Compound & System & Method & Remark & E$_{ads}$ − E$_{ads}$(clean surface), positive if weaker [eV] \\
\hline
PF$_3$ adsorbed on the Mo(110) surface precovered with 6.8 × 10^14 O atoms/cm² & supercell area of 1.75 nm² & rev-vdW-DF2 & this method missed its lab check on clean surfaces; the clean surface's cell may differ in width & 0.13 \\
atomic H adsorbed on Ru(10-15) precovered with 1.8 PhEt per nm² & 1.69 nm² cell, PhEt: ethylbenzene & r2SCAN+rVV10//rev-vdW-DF2 & the same calculation in rev-vdW-DF2 missed its lab check on clean surfaces; the clean surface's cell may differ in width & 0.00 \\
CO adsorbed on Si-terminated tetragonal MoSi2(112) precovered with 15.7 Si per nm² & 1.65 nm² cell & r2SCAN+rVV10//rev-vdW-DF2 & the same calculation in rev-vdW-DF2 missed its lab check on clean surfaces; the surface itself rearranges; the layer rearranges into a lower form than its reference; the search may have missed a lower arrangement of the layer; the layer is metastable; the clean surface's cell may differ in width & -0.29 \\
H$_2$ on Cp-precovered Rh(211) (2.2 Cp/nm²) & supercell area of 1.78 nm² & optB88-vdW//rev-vdW-DF2 & the same calculation in rev-vdW-DF2 missed its lab check on clean surfaces; the layer rearranges into a higher form than its reference, and a lower one may exist; it may split as it lands; the clean surface's cell may differ in width & 0.36 \\
atomic H adsorbed on Ni/Si-terminated NiSi(111) precovered with 0.6 iPr-dad per nm² & 1.54 nm² cell, iPr-dad: 1,4-diisopropyl-1,4-diazabutadiene & rev-vdW-DF2 & this method missed its lab check on clean surfaces; the clean surface's cell may differ in width & -0.01 \\
SiH$_4$ on Co/Si-terminated CoSi(100) in the presence of preadsorbed chlorine (8.5 × 10¹⁴ atoms/cm²) & supercell area of 1.17 nm² & optB88-vdW//rev-vdW-DF2 & the same calculation in rev-vdW-DF2 missed its lab check on clean surfaces; the surface itself rearranges; it may split as it lands; it binds differently on the clean surface & 0.69 \\
Ni(iPr-amd)2 adsorbed on Al/Ni-terminated NiAl(110) precovered with 12.2 Al per nm² & 1.64 nm² cell, iPr-amd: N,N'-diisopropylacetamidinate & optB88-vdW//rev-vdW-DF2 & the same calculation in rev-vdW-DF2 missed its lab check on clean surfaces; it binds differently on the clean surface & 0.21 \\